Task: estimate the r2SCAN result for GdLuO3 (Pnma).
Answer: maximum atomic magnetic moment μ_max 6.85 Bohr magnetons, μ0M 0.00 T and energy change from FM to the most stable non-FM ordering -1 meV per magnetic atom

Q: What does r2SCAN+rVV10 give for KLaTi3Bi3Sb2 (C2/m) (remark: with spin-orbit coupling)?
A: The decomposition energy (negative if stable) is 35 meV per atom.

Q: What does HSE06 give for CuBe2AlTe3Se (P1)?
A: The calculated minimum direct energy gap is 2.30 eV, the mass density is 5.07 g/cm³ and the decomposition energy (negative if stable) is 50 meV per atom.

Task: estimate the the study of a defect (r2SCAN+rVV10, against HSE06's band edges) result for a hydrogen interstitial defect in GaSiAs (Cmc21).
Answer: defect formation energy (DFE) with EF at the center of the band gap, under defect-favoring growth conditions 1.70 eV

Task: estimate the r2SCAN result for HgIr2Se4 (P21/m).
Answer: total magnetic moment per atom 0.00 μB/atom

Task: estimate the r2SCAN result for Fe3Al3Si2 (P1).
Answer: maximum atomic magnetic moment μ_max 1.25 Bohr magnetons, μ0M 0.00 T and unsigned degree of spin polarisation at EF 0.00 %

Task: estimate the r2SCAN+rVV10 result for Ni4Ga3Sb (R3).
Answer: bulk modulus B 143 GPa

Q: What does r2SCAN+rVV10 give for MgScInS4 (Imma)?
A: The mass density is 3.38 g/cm³, the decomposition energy (negative if stable) is 19 meV per atom and the cohesive energy Ec is 4.53 eV per atom.